| compound | case | functional | closest O-Ru approach [Å] | Q_Bader of solute O [e] | volume of the O solute's Voronoi cell [Å³] |
|---|---|---|---|---|---|
| interstitial O at the (8 -9 1 12)/(3 2 -5 -18) asymmetric grain boundary (64°) of hcp Ru | MLFF-screened site, rank 82 out of 159 counting from the most stable, areal solute concentration 0.8 atoms/nm² | DFT (r2SCAN) | 1.98 | -1.01 | 10.6 |